Within r²SCAN, Pd6PtGa (P4/mmm) is found to have an absorption of a small sphere in water (400 to 700 nm) of 17 μm²/μm³ and an absorption of a small sphere in water (700 to 1350 nm) of 3.2 μm²/μm³.